{"compound": "KNbS3", "space_group": "R-3", "method": "PBEsol+DMFT", "largest long-lived d-shell local moment in the paramagnetic state [μB]": 0.000, "highest instantaneous on-site magnetic moment of the d electrons [μB]": 1.611}
{"compound": "CsTiO6I", "space_group": "P312", "method": "PBEsol+DMFT", "largest long-lived d-shell local moment in the paramagnetic state [μB]": 0.007, "highest instantaneous on-site magnetic moment of the d electrons [μB]": 1.146}
{"compound": "Ni2SnO4", "space_group": "Fd-3m", "method": "PBEsol+DMFT", "remark": "not the ground state", "largest long-lived d-shell local moment in the paramagnetic state [μB]": 1.868, "highest instantaneous on-site magnetic moment of the d electrons [μB]": 1.904}
{"compound": "CaPdBi2O6", "space_group": "R3", "method": "PBEsol+DMFT", "largest long-lived d-shell local moment in the paramagnetic state [μB]": 0.021, "highest instantaneous on-site magnetic moment of the d electrons [μB]": 1.101}